DFT results

- MoVSe2Te2 (Pm), sheet, 1 layer: r2SCAN+rVV10 theoretical electronic band gap 0.0 eV
- Mg2CdHgZn2Te6 (C2, no. 5): DFT-HSE06 theoretical electronic band gap 1.9 eV
- RuIn3 (P42/mnm, no. 136): HSE12s theoretical electronic band gap 0.5 eV
- LaYNi2Ge4 (Amm2), (110) surface, 7.4 Å film: DFT-r2SCAN theoretical electronic band gap 0.0 eV
- IrCoGa2 (P4/mmm, no. 123): DFT (LDA) theoretical electronic band gap 0.0 eV
- MnFe2PtNi4 (Amm2): DFT-r2SCAN theoretical electronic band gap 0.0 eV
- Ba4AuAg2 (C2/m), (010) surface, 12.0 Å film: DFT-PBEsol theoretical electronic band gap 0.0 eV
- Cs2InBr3Cl2 (Cm, no. 8): PBE0 theoretical electronic band gap 4.9 eV